DFT results

r²SCAN+rVV10 predicts that Ag(001) deposited on Al-terminated V₂AlC(0001) has a W_sep of 2.51 J/m², an interfacial work of adhesion (bounded above by 2γ of the metal) of 2.51 J/m², a θ_c of 20 degrees and an interface spacing of 2.17 Å. Experimentally, Au on HfO2 has a Schottky barrier for electrons of 3.7 eV (ALD film on (100) Si, internal photoemission). r²SCAN+rVV10 with HSE06 band edges predicts that Au(111) deposited on polar orthorhombic hafnia-type HfO₂(100) has an E_c − E_F at the interface of 2.28 eV. r²SCAN+rVV10 predicts that P3121 GeO2(10-10) on monolayer WS2 (remark: an idealized interface; this method failed its lab check) has a relaxed-ion inverse interface capacitance of 8.2 m²/F and an interface contribution to EOT (relaxed ions) of 2.8 Å. r²SCAN+rVV10 with HSE06 band edges predicts that orthorhombic ZrO₂(100)/rhombohedral Bi₂Se₃(0001) has a hole barrier from ZrO₂ into Bi₂Se₃ of -1.99 eV.